First-principles data

Formula & Functional & Remark & Result \\
\hline
the gas-phase dissociative ionization e⁻ + YCl2(NHMe) → YCl(NHMe)⁺ + Cl + 2 e⁻ & B2GP-PLYP-D3(BJ)//ωB97X-D3(BJ) & not checked against measurements & thermochemical threshold E$_{th}$(0 K) 11.27 eV \\
the gas-phase reaction Mg(NMe2)2 + NH3 → Mg(NH2)(NMe2) + HNMe2 & CCSD(T)//PBE0-D3(BJ) & not checked against measurements; the saddle lies below the separated products; the reactants first form a complex; the barrier from the reactants' complex may be much higher & apparent enthalpy barrier of the single step at 298 K, relative to infinitely separated reactants -58.9 kJ/mol \\
N(CH$_3$)$_2$ transfer from adsorbed CpAl(N(CH$_3$)$_2$)2 to the Al/Ni-terminated NiAl(110) surface to leave adsorbed CpAl(N(CH$_3$)$_2$) & RPBE//rev-vdW-DF2 & - & transition-state energy relative to the adsorbed reactant 0.53 eV; transition-state level on the energy profile, with the gas-phase reactant as zero 0.15 eV \\
the gas-phase dissociative electron attachment e⁻ + InMeBr2 → InMeBr + Br⁻ & B2GP-PLYP-D3(BJ)//ωB97X-D3(BJ) & not checked against measurements & thermochemical threshold E$_{th}$(0 K) 0.17 eV \\